[r2SCAN] TiCaN2 [Pmmn, #59], T = 600 K: single-grain lattice thermal conductivity κl (a axis, 100 nm grain) = 3.4 W/mK, intragrain lattice thermal conductivity along b for a grain size of 100 nm = 4.5 W/mK, c-axis lattice thermal conductivity of a single 100 nm grain = 3.3 W/mK
[r2SCAN] Mo2Sr3N6 [Imm2, #44], T = 300 K: 50% quantile of the κL-weighted phonon frequency distribution for a 100 nm grain size = 79 1/cm, 90% quantile of the κL-weighted phonon frequency distribution for a 100 nm grain size = 314 1/cm
[r2SCAN] IrGaSrO5 [C2/c, #15]: max. phonon frequency = 768 1/cm, phonon band center = 357 1/cm, Debye characteristic temperature from the first moment of the phonon spectrum = 685 K, largest gap in the phonon spectrum = 0 1/cm, zero-point energy (ZPE) = 66.4 meV per atom, gravimetric heat capacity at constant volume (298 K) = 0.354 J/(g K)
[r2SCAN] KSbB2O6 [Cc, #9]: elastic constant C46 = 36.0 GPa
[r2SCAN] MgAg2SiSe3S [Cm, #8]: gravimetric heat capacity at constant volume (298 K) = 0.342 J/(g K)
[r2SCAN + spin-orbit coupling] stibioclaudetite (SbAsO3), valence-band holes: S at carrier concentration 1e+18 cm⁻³ and T = 900 K = 811 uV/K, S at carrier concentration 1e+19 cm⁻³ and T = 900 K = 613 uV/K, S at carrier concentration 1e+20 cm⁻³ and T = 900 K = 414 uV/K, S at carrier concentration 1e+21 cm⁻³ and T = 900 K = 216 uV/K
[r2SCAN] GeSi [P-3m1]: per-axis rms displacement of Ge atoms from equilibrium at 298 K = 0.081 Å, per-axis rms displacement of Si atoms from equilibrium at 298 K = 0.079 Å
[r2SCAN+rVV10] Y2Te2S [Ibam, #72]: per-axis rms displacement of Y atoms from equilibrium at 0 K = 0.043 Å, per-axis rms displacement of Te atoms from equilibrium at 0 K = 0.040 Å, per-axis rms displacement of S atoms from equilibrium at 0 K = 0.055 Å
[r2SCAN+U+rVV10] O1-CoO2 [P-3m1, #164], T = 600 K: single-grain lattice thermal conductivity κl (a axis, 100 nm grain) = 59 W/mK, intragrain lattice thermal conductivity along b for a grain size of 100 nm = 59 W/mK, c-axis lattice thermal conductivity of a single 100 nm grain = 1.6 W/mK
[r2SCAN+rVV10] Sr6Te3Se2S [C2/m]: max. phonon frequency = 219 1/cm, highest LO phonon frequency at Γ = 219 1/cm, phonon band center = 114 1/cm, Debye characteristic temperature from the first moment of the phonon spectrum = 219 K, largest gap in the phonon spectrum = 0 1/cm, zero-point energy (ZPE) = 21.3 meV per atom
[r2SCAN] CuSeO4·H2O [P-1, #2]: calculated smallest valence-to-conduction band separation at the same k-point = 1.51 eV
[r2SCAN+U] MnAl2O4 [Imma], at 300 K: phonon thermal conductivity along the a axis = 15 W/mK, κ_lat (b axis) = 15 W/mK, κL,c = 15 W/mK
[r2SCAN + spin-orbit coupling] AuDyGe [P63mc, #186], valence-band holes (remark: The undoped crystal's own electrons and holes change the coefficient by 10 μV/K or more up to 10²⁰ per cm³ at 300 K, up to 10²⁰ at 600 K and up to 10²⁰ at 900 K, and the second set's often at heavier doping and lower temperature too. Those values, of which some even have their sign reversed, hang on the overlap, and on giving electrons and holes the same relaxation time. r2SCAN can close a real gap. In the DFT code and without spin-orbit coupling, HSE06 gives these bands no gap): maximum S²σ/τ at room temperature = 1.6 ×10¹⁰ W/(m K² s), maximum S²σ/τ at 600 K = 6.6 ×10¹⁰ W/(m K² s), maximum S²σ/τ at 900 K = 14 ×10¹⁰ W/(m K² s)
[r2SCAN + spin-orbit coupling] RbLi2B3H12 [P6222, #180], valence-band holes: S at carrier concentration 1e+18 cm⁻³ and T = 300 K = 584 uV/K, S at carrier concentration 1e+19 cm⁻³ and T = 300 K = 386 uV/K, S at carrier concentration 1e+20 cm⁻³ and T = 300 K = 195 uV/K, S at carrier concentration 1e+21 cm⁻³ and T = 300 K = 62 uV/K
[r2SCAN] Na2UTeO7 [Ama2]: elastic constant C11 = 190 GPa, elastic constant C12 = 69.2 GPa, elastic constant C13 = 45.3 GPa, elastic constant C22 = 169 GPa, elastic constant C23 = 61.2 GPa, elastic constant C33 = 98.8 GPa
[PBEsol + spin-orbit coupling] alpha-Np: EPC constant λ = 0.37, relative contribution of the three lowest phonon branches to λ = 16 %, superconducting transition temperature = 0.12 K, Tc^aniso = 0.15 K, Tc (McMillan) = 0.14 K, Allen-Dynes superconducting critical temperature = 0.14 K
[HSE06 + spin-orbit coupling] RuSe2 [Pa-3], electrons: maximum S²σ/τ at room temperature = 2.4 ×10¹⁰ W/(m K² s), maximum S²σ/τ at 600 K = 6.5 ×10¹⁰ W/(m K² s), maximum S²σ/τ at 900 K = 11 ×10¹⁰ W/(m K² s)
[r2SCAN] w-BN [P63mc] (remark: signs depend on the cell's orientation): piezoelectric charge coefficient d15 = 1.2 pC/N, piezoelectric charge coefficient d31 = 0.5 pC/N, piezoelectric charge coefficient d33 = -1.2 pC/N
[r2SCAN + spin-orbit coupling] CuAlTeS [Cc]: intrinsic carrier density at 900 K = 1.2e+15 cm^-3
[r2SCAN] InMgYS4 [Imma, #74], T = 600 K: third-order force as a percentage of the second-order force for classical thermal displacements = 29, percent 4-phonon contribution to τ⁻¹ of heat-carrying phonons = 13, coherences' conductivity κC as a percentage of total lattice thermal conductivity = 9
[r2SCAN] InZn2PN4 [Pmn21, #31]: ΔE_hull = 0.0 meV per atom, E_coh = 3.94 eV per atom, density = 6.00 g cm⁻³
[r2SCAN + spin-orbit coupling] MgO2 [Pa-3, #205], valence-band holes: S at carrier concentration 1e+18 cm⁻³ and T = 300 K = 768 uV/K, S at carrier concentration 1e+19 cm⁻³ and T = 300 K = 570 uV/K, S at carrier concentration 1e+20 cm⁻³ and T = 300 K = 372 uV/K, S at carrier concentration 1e+21 cm⁻³ and T = 300 K = 182 uV/K
[r2SCAN] TaSc2BiO8 [Cmmm, #65]: highest polar LO phonon frequency = 747 1/cm
[r2SCAN] scheelite LuLiF4: gravimetric heat capacity at constant volume (298 K) = 0.483 J/(g K)
[r2SCAN] AlBa2SbO6 [Fm-3m, #225]: hole polaron binding energy (Fröhlich model) = 235 meV, large-polaron binding energy for electrons = 95 meV
[HSE06 + spin-orbit coupling] PtSeO3 [P21/m, #11], valence-band holes: S at carrier concentration 1e+18 cm⁻³ and T = 600 K = 767 uV/K, S at carrier concentration 1e+19 cm⁻³ and T = 600 K = 569 uV/K, S at carrier concentration 1e+20 cm⁻³ and T = 600 K = 372 uV/K, S at carrier concentration 1e+21 cm⁻³ and T = 600 K = 185 uV/K
[r2SCAN] ordered In1.5Ga0.5O3 [Ia-3, #206]: specific heat capacity at room temperature = 0.390 J/(g K)
[r2SCAN+U] KNiAl2(PO4)3·2H2O [C2/c, #15]: average K vibrational frequency ωav = 84 1/cm, average Ni vibrational frequency ωav = 212 1/cm, average Al vibrational frequency ωav = 452 1/cm, average H vibrational frequency ωav = 1705 1/cm, average P vibrational frequency ωav = 657 1/cm, average O vibrational frequency ωav = 519 1/cm
[r2SCAN] RhSbTe [P213]: per-axis rms displacement of Rh atoms from equilibrium at 0 K = 0.032 Å, per-axis rms displacement of Sb atoms from equilibrium at 0 K = 0.033 Å, per-axis rms displacement of Te atoms from equilibrium at 0 K = 0.032 Å
[r2SCAN] ErMoO4F [P21/c], at 600 K: κph = 1.6 W/mK, κL (isotopically pure) = 1.6 W/mK, polycrystalline lattice thermal conductivity (100 nm grain size) = 1.4 W/mK, lattice thermal diffusivity = 0.56 mm²/s, volumetric specific heat at constant volume = 2.79 MJ/(m³ K), heat-capacity-weighted anharmonic linewidth-to-frequency ratio in percent = 6.2
[r2SCAN] ordered Hg0.5Cd0.5O [C2/m, #12], T = 600 K: phonon frequency below which 50% of the heat is carried = 40 1/cm, phonon frequency below which 90% of the heat is carried = 116 1/cm
[r2SCAN+rVV10] ordered Cu3Ta0.5Nb0.5Te4 [P-4m2, #115]: u_rms,∥c(Cu, 298 K) = 0.115 Å, √⟨u_⊥c²⟩ of Cu at 298 K = 0.115 Å, u_rms,∥c(Ta, 298 K) = 0.084 Å, √⟨u_⊥c²⟩ of Ta at 298 K = 0.084 Å, u_rms,∥c(Nb, 298 K) = 0.083 Å, √⟨u_⊥c²⟩ of Nb at 298 K = 0.083 Å